P_Nb substitutional defect in amorphous NbN, averaged over sites; DFT (r2SCAN) (remark: not checked against measurements; a learned potential made the glass; some hops don't start from their lowest state; sites were chosen for an easy hop of the host's atom); hopping barrier to a neighbouring vacant Nb site: 1.01 eV
Sb_Nb substitutional defect in amorphous NbN, averaged over sites; DFT (r2SCAN) (remark: not checked against measurements; a learned potential made the glass; some hops end in hardly any well; sites were chosen for an easy hop of the host's atom); hopping barrier to a neighbouring vacant Nb site: 0.71 eV; relative activation energy for vacancy hopping vs Nb (barrier difference less binding): -1.25 eV